Calculated properties

r²SCAN+rVV10 run on GaZn2SbN4 (Pna2_1, No. 33) finished: formation energy = -0.22 eV/atom
r2SCAN meta-GGA run on TlGeSe3 (R-3c) finished: formation energy = -0.13 eV/atom
r²SCAN+rVV10 run on NiZnY2Se5 (P-4m2, No. 115) finished: formation energy = -1.42 eV/atom
r2SCAN meta-GGA run on WCrN2 (Cmcm, No. 63) finished: formation energy = -0.62 eV/atom